- gaseous AlOF2, name: difluorooxoaluminium: binary-encounter-Bethe (BEB) theory on Hartree-Fock orbitals with an ωB97M-V threshold (remark: not checked against measurements) rate coefficient for ionization by electron impact (Maxwell–Boltzmann distribution, k_BT_e = 2 eV) 1.2e-17 m³/s, rate coefficient for ionization by electron impact (Maxwell–Boltzmann distribution, k_BT_e = 3 eV) 2.1e-16 m³/s, rate coefficient for ionization by electron impact (Maxwell–Boltzmann distribution, k_BT_e = 5 eV) 2.5e-15 m³/s, rate coefficient for ionization by electron impact (Maxwell–Boltzmann distribution, k_BT_e = 10 eV) 2.1e-14 m³/s
- AlN(10-10), with one NH2 on each top Al and one H on each top N, band of the antisymmetric N-H stretch of weakly hydrogen-bonded NH2 bonded to Al (2 modes per cell) at the reacting site before the step N-H* + SiMe3(NMe2) → N-SiMe3* + HNMe2, 0.9 nm² cell: DFT (PBEsol) intensity-weighted centroid of the harmonic frequencies 3466 cm^-1
- free-standing (111) slab of polar orthorhombic (Pca21) Hf₀.₅Zr₀.₅O₂ with 5 cation layers, polar axis c, Hf and Zr in alternate planes, with 2 × (OH⁻ added on the positive face and H⁺ added on the negative face) per 45 Å² cell: one-shot HSE06 on r2SCAN+rVV10 orbitals and geometries (remark: this method missed its lab check; it may have no barrier to the lower form; sensitive to the arrangement of H; only metastable; the k-mesh can miss a band edge) ionization energy from the bulk VBM at the positive polar surface 6.51 eV, bulk-referenced IP on the negative side of the polarization 6.23 eV
- Ta₃N₅ (tantalum nitride) (Cmcm, no. 63), B_N, on the 4c site with 4 Ta neighbours at a mean 2.14 Å: r2SCAN with HSE06 band edges (+2/+5) CTL above the VBM 1.71 eV, (+2/+5) CTL below the CBM 0.56 eV, (0/+2) CTL above the VBM 1.99 eV, (0/+2) CTL below the CBM 0.28 eV